Simulation summary

formula & symmetry & case & functional & typical nearest-neighbor distance d(Cu–Cu) [Å] & typical separation of Cu from its nearest Al neighbour [Å] & typical separation of Cu from its nearest Ir neighbour [Å] & typical nearest-neighbor distance d(Al–Al) [Å] & typical separation of Al from its nearest Ir neighbour [Å] & typical nearest-neighbor distance d(Ir–Ir) [Å] \\
\hline
IrAl & Pm-3m & randomly placed Cu atoms on Al sites, 11.8 per 100 lattice sites, or 24% of the Al sites & DFT-PBEsol & 2.95 & 2.93 & 2.56 & 2.97 & 2.55 & 2.96 \\